First-principles data

[r²SCAN on HSE06 geometries] C [Fd-3m], Ge on C's site next to O on C's site, charge +1, spin 1/2, about Cs symmetry, nucleus: C with 4 C at 1.53 to 1.54 Å, 3.7 Å from the atom with the most spin, mean of 2 alike (remark: in a test radical the isotropic part was over 25% off the all-electron value): isotropic ¹³C hyperfine coupling constant = 12.7 MHz, axial component b of the carbon-13 hyperfine tensor (A∥ = a + 2b) = 1.62 MHz
[PBEsol on HSE06 geometries] 4H-silicon carbide [#186], Ti–N complex (TiSi–NC), 4H polytype, charge 0, spin 1/2, on the hexagonal site of C and the quasi-cubic site of Si, about Cs symmetry, nucleus: C with 3 Si at 1.85 Å and 1 Ti at 2.13 Å, 2.13 Å from the atom with the most spin: isotropic ¹³C hyperfine coupling constant = -11.9 MHz, axial component b of the carbon-13 hyperfine tensor (A∥ = a + 2b) = -0.81 MHz, atomic spin population (Voronoi partitioning) = 0.015 electrons